At the r²SCAN level, Nb$_5$Sb$_4$ (space group I4/m, no. 87) shows a ⟨V$_{Bader}$⟩(Nb) of 16.8 Å^3 and a ⟨V$_{Bader}$⟩(Sb) of 27.3 Å^3.